Formula	Space group	System	Theory	Remark	Result
Si₂H₆* → SiH₃SiH₂* + H* on Si-terminated Mo₃Si(110) with 8.9 Si/nm² preadsorbed	-	1.35 nm² cell	optB88-vdW//rev-vdW-DF2	not checked against measurements	ΔE_rxn (species adsorbed separately) -0.85 eV
monoclinic ZrO2	P21/c	Mg on Zr's site next to Y on Zr's site, charge 0, spin 1/2, about C1 symmetry, nucleus: O with 1 O at 1.32 Å, 1 Zr at 2.28 Å and 1 Y at 2.40 Å, 1.32 Å from the atom with the most spin	r2SCAN on HSE06 geometries	in a test radical the isotropic part was over 25% off the all-electron value	isotropic ¹⁷O hyperfine constant A_iso -57.1 MHz; anisotropic part b of the ¹⁷O hyperfine interaction (A∥ = a_iso + 2b) -68.4 MHz
a-La₂Si₂O₇	-	reaction Si-O + H2 → Si-H + H-O of one molecule with one Si-O bond, lowest found in a search over such bonds	r2SCAN+rVV10	this method missed its lab check on reaction energies; a learned potential made the glass; the search is unsure in glasses with a metal	product-state energy with the free molecule plus empty glass as the zero of energy (negative = more stable) 0.36 eV
MoCl5 adsorbed on θ-TaN(0001), with a full layer of NH in the places of the next N	-	coverage 1.12 per nm², intact	r2SCAN+rVV10	the program warned about an electronic state; an idealized termination	total Bader charge summed over the adsorbate atoms, net of nuclear charge -0.81 e; ΔΦ 2.87 eV; absolute net spin population of the adsorbate from Hirshfeld analysis 1.94 μB
boron nitride	F4̄3m	C-H pair (C_B–Hᵢ), charge -2, atom: N with 1 C at 1.47 Å and 3 B at 1.51 to 1.62 Å, 1.5 Å from the defect	PBEsol ΔSCF on r2SCAN geometries	such values missed their lab check	N 1s core-electron binding energy shift (ΔCEBE) relative to the pristine lattice -0.68 eV
wurtzite aluminum nitride	P6₃mc	Mg-Zn pair (Mg_Al–Zn_Al), charge -1, spin 1/2, about Cs symmetry, nucleus: N with 3 Al at 1.85 to 1.88 Å and 1 Zn at 1.99 Å, 3.2 Å from the atom with the most spin, mean of 2 alike	r2SCAN on HSE06 geometries	in a test radical the isotropic part was over 25% off the all-electron value	a_iso(¹⁴N) 5.50 MHz; dipolar hyperfine coupling T of ¹⁴N (A∥ = A_iso + 2T) 3.93 MHz
bare GaN(10-10)	-	Cl atom (in Cl2HSi; bonded to Si, and to Ga of the surface) of reacted SiHCl3 (split into Cl2HSi (on Ga and N) and Cl (on Ga)), coverage 1.01 per nm²	PBEsol ΔSCF on r2SCAN+rVV10 geometries	not checked against measurements; other products may be lower	Cl 2p3/2 binding energy shift relative to Cl bonded to Si in gas-phase SiHCl₃ -1.33 eV
cation-deficient wurtzite Zn₀.₆₇Mg₀.₃₃O with 2.08% of cation sites vacant to compensate Sc on 4.17% of cation sites	-	stress-free, one quasi-random Zn29Mg16Sc2O48 cell	HSE06 on r2SCAN+rVV10 geometries	this method missed its lab check	calculated bandgap energy (counting any defect levels) 3.10 eV
titanium trialuminide	I4/mmm	D022 structure, in shear on (010) along [100], other stresses relaxed	DFT (r2SCAN)	-	relative volume change at 21% shear strain 5.0 %; relative volume change at 24.5% shear strain 6.4 %; relative volume change at 28% shear strain 8.0 %
the gas-phase protolysis ZrCl4 + HN(CH3)2 → Zr(N(CH3)2)Cl3 + HCl	-	-	transition-state theory with Eckart tunneling on r2SCAN-D4//ωB97X-D3(BJ)	the same calculation in ωB97M-V missed its lab check on rates	log10(k∞/cm³ molecule⁻¹ s⁻¹) at 100 °C -21.2; log10(k∞/cm³ molecule⁻¹ s⁻¹) at 200 °C -19.6; log10(k∞/cm³ molecule⁻¹ s⁻¹) at 300 °C -18.5; log10(k∞/cm³ molecule⁻¹ s⁻¹) at 400 °C -17.7
interstitial Ge atom close to the interface of HfO₂/SiO₂ with Si₀.₇₅Ge₀.₂₅(001) pseudomorphically strained to Si	-	7.0 Å into the Si0.75Ge0.25 from interface 4, the lower (001) face of Si0.75Ge0.25 against SiO2, bonded to 2 Ge + 4 Si at charge +2, bonded to 3 Si at charge -2	TASK	one site in one model; the same calculation in HSE06 missed its lab check	defect effective U parameter centered on charge state +1 -0.50 eV; defect effective U parameter centered on charge state 0 0.96 eV
nickel monosilicide	Pnma	Ge-C pair (Ge on Si's site and C off-centre on a vacant Ni site), MnP type structure, 96-site supercell	RPBE on rescaled r2SCAN geometries	not checked against measurements; may include binding to the vacancy beside C; only an order of magnitude, with no vibrational entropy	log10 of the equilibrium association constant K = [XY]/([X][Y]) in dilute solution at 100 °C (pair and free-solute concentrations per host atom) 2.6; log10 of the equilibrium association constant K = [XY]/([X][Y]) in dilute solution at 400 °C (pair and free-solute concentrations per host atom) 1.8